Calculated properties

monoclinic Ta₃NbO₁₀ (space group Pm, no. 6); GGA-PBEsol; average nearest-neighbor distance around Ta (CN = 5) 1.925 angstrom; average nearest-neighbor distance around Nb (CN = 5) 1.921 angstrom